PBEsol+DMFT run on IrCo3Ni (space group Imm2), +1% biaxial strain in the (010) plane finished: largest persistent d-electron local moment in the paramagnet = 0.885 μ_B, largest instantaneous d-electron local moment = 1.643 μ_B, quasiparticle mass enhancement = 2.029